{"compound": "Ba2LaMoO6", "space_group": "C2/m", "method": "r2SCAN+U and HSE06", "ε(0)": 42.9}
{"compound": "Cs2F6MnNa", "space_group": "I4/mmm", "method": "r2SCAN+U", "remark": "without LO-TO splitting", "ω_max(Γ) [cm⁻¹]": 526}